DFT results

Calculations on Nb2PdS6 (No. 12) with r2SCAN+D3(BJ) yield a mean separation ⟨d⟩ between niobium and its 7 closest neighbors of 2.505 angstrom.